Mo$_{2}$S$_{5}$Se$_{3}$W$_{2}$ (P3m1); r²SCAN+D3(BJ); lattice constant a: 3.215 Å; length of lattice vector c: 25.26 Å
As$_{2}$Sb$_{2}$Ta$_{5}$ (C2/m); PET-OMAD-S (machine-learned potential); compression modulus: 119 GPa
PbSeO3 (P21/m), sheet, 1 layer; DFT-r2SCAN; ionization potential (IP): 6.22 eV
(110)-oriented chalcopyrite silver gallium sulfide surface (I$\bar{4}$2d), 4.1 Å film; PBE0@PBE; conduction band minimum below the vacuum level: 3.12 eV
Bi$_{5}$SbTe$_{9}$ (Cm), neutral vacant Te site (site 2 of 6), 30-atom cell; HSE06@PBE; computed largest eigenvalue gap in the neighborhood of the Fermi level: 0.470 eV; computed highest occupied to lowest unoccupied eigenvalue gap: 0.470 eV
SSe$_{7}$TiZr$_{3}$ (P3m1), neutral vacant Zr site (site 2 of 3), 36-atom cell; PBE+D3(BJ); average outward breathing displacement of the defect's nearest neighbours: -0.095 Å; largest displacement of a host atom: 0.134 Å
perovskite RbMnF3 (Pm-3m), Fe substituting for Mn, 1 in 8; PBE+U; total spin moment m$_{s}$ of the cell: 1 μB; maximum local spin moment: 4.691 μB
(10$\bar{1}$0)-oriented layered hexagonal aluminum nitride surface, 8.6 Å film; PBE+D3(BJ); ionization potential (IP): 4.79 eV; vs lab value: AlN (P63mc): ionisation energy = 9.5 eV (air-exposed epitaxial film, unchanged after sputter and anneal, synchrotron ARUPS)
ZrSiS (zirconium silicon sulfide) (P4/nmm), (100) surface, 12.4 Å film; DFT-r2SCAN; work function: 4.58 eV
Mo$_{2}$S$_{4}$Se$_{2}$V (Cm), two-dimensional crystal, 1 layer; PBE+D3(BJ); avg. NN distance r$_{NN}$: 2.396 Å; vertical height h between the lowest and highest atoms: 3.282 Å; lattice constant a: 3.200 Å; b-axis lattice constant: 16.65 Å
(10$\bar{1}$0)-oriented Mg$_{2}$O$_{3}$Zn surface (P$\bar{3}$m1), 10.3 Å film; WC; conduction band minimum below the vacuum level: 3.78 eV
S$_{2}$Se$_{5}$TeTi$_{3}$W (P3m1); rVV10; density of states within about 0.4 eV of the Fermi energy: 0.399 states/eV per atom; E$_{mix}$ (ref. WTi$_{3}$Se$_{5}$Te$_{3}$ and WTi$_{3}$Se$_{5}$S$_{3}$, both P3m1): -7.503 meV per atom
ClCu$_{4}$Na$_{8}$S$_{15}$Ti$_{4}$ (P$\bar{6}$m2); DFT-PBEsol; density of states within about 0.4 eV of the Fermi energy: 0.494 states/eV per atom
C$_{2}$MgO$_{6}$Sr (Pmc2$_{1}$); DFT-r2SCAN; direction-averaged hole mass m$_{h}$ (harmonic mean): 2.374 m₀
MoS$_{2}$Se$_{2}$Ta (Cm); PBE+D3(BJ); cell volume per atom: 18.9 Å3/atom
MgV$_{2}$O$_{6}$ (magnesium metavanadate) (C2/m), (110) surface, 12.7 Å film; DFT (LDA); conduction band minimum below the vacuum level: 5.08 eV
δ-titanium nitride, neutral interstitial C, 32-atom cell; DFT-PBE; density of states within about 0.4 eV of the Fermi energy: 0.365 states/eV per atom
AlBN2 (P3m1), neutral B vacancy (site 2 of 2), under -2% of biaxial strain in the (0001) plane (on the ordered crystal's own axes), 32-atom cell, from the pure elements; PBEsol+D3(BJ); ΔE$_{f}$: 7.46 eV
(010)-oriented Al$_{5}$In surface (C2/m), 9.1 Å film; DFT (LDA) (remark: doubtful: it includes the strain energy of another functional's geometry); surface energy σ: 1.02 J/m^2
orthorhombic germanium monosulfide (Pnma), two-dimensional crystal, 2 layers; DFT (LDA); cleavage energy E$_{cl}$: 0.54 J/m^2
SSnTe (P3m1), two-dimensional crystal, 4 layers; vdW-DF-cx; density of states within about 0.2 eV of the Fermi energy: 0.348 states/eV per atom
CuCl (copper(I) chloride) (P4$_{2}$/ncm), two-dimensional crystal, 4 layers; r²SCAN+rVV10; ionization potential (IP): 5.96 eV
(100)-oriented Co$_{5}$Fe$_{2}$ surface (C2/m), 8.1 Å film; DFT-PBEsol; surface energy σ: 2.72 J/m^2
GaS (gallium(II) sulfide) (P$\bar{6}$m2), two-dimensional crystal, 4 layers; DFT (LDA) (remark: doubtful: the cell may not be fully relaxed); conduction band minimum below the vacuum level: 4.02 eV
Sc2O3 (P-3m1); DFT-r2SCAN; computed minimum vertical band gap: 4.422 eV; vs lab value: Sc2O3 (Ia-3): band gap = 6.0 eV (approximate)
Al$_{2}$SeTe (R3m), two-dimensional crystal, 1 layer; HSE06@PBE; computed electronic band gap: 2.20 eV
ferroelectric orthorhombic hafnium oxide, neutral vacant O site (4-fold site), 24-atom cell, Hf-rich; DFT-PBEsol; ΔE$_{f}$: 0.88 eV
HfSTe, substitutional Bi on the Te site in a sheet, 25% Bi; RPBE (remark: doubtful); work function: 4.67 eV
GaInSe$_{2}$ (P$\bar{3}$m1), two-dimensional crystal, 3 layers; PET-OMat-S+D3(BJ) (machine-learned potential); cleavage energy E$_{cl}$: 0.31 J/m^2
AsNb$_{2}$P (Imm2); DFT-PBEsol; density of states within about 0.4 eV of the Fermi energy: 0.274 states/eV per atom
MgO$_{2}$Zn (P2), substitutional Ga on the Zn site (site 3 of 4), 25% Ga; mBJ; computed largest eigenvalue gap in the neighborhood of the Fermi level: 3.000 eV; computed highest occupied to lowest unoccupied eigenvalue gap: 0.000 eV; vs lab value: Mg0.5Zn0.5O (alloy): band gap = 4.5 eV (film)
rock-salt lithium chloride, neutral vacant Li site, 32-atom cell, Li-rich; vdW-DF-cx; ΔE$_{f}$: 4.99 eV